{"formula": "4H-SiC", "case": "S substitutional on C neighboring a vanadium substitutional on Si, 4H polytype, charge +1, spin 1, on the quasi-cubic site of C and the quasi-cubic site of Si, about C3v symmetry, nucleus: Si with 3 C at 1.84 to 1.85 Å and 1 S at 2.18 Å, 3.73 Å from the atom with the most spin, mean of 3 alike", "xc": "PBEsol on HSE06 geometries", "N↑ − N↓ in the atom's Voronoi cell [electrons]": 0.016}
{"formula": "monoclinic HfO2", "case": "F substitutional on O neighboring a Ti substitutional on Hf, charge 0, spin 1/2, on the O site with 3 Hf at a mean 2.08 Å, about C1 symmetry, nucleus: Hf with 7 O at 2.04 to 2.25 Å, 3.32 Å from the atom with the most spin", "xc": "DD-PBE0 on HSE06 geometries", "N↑ − N↓ in the atom's Voronoi cell [electrons]": 0.001}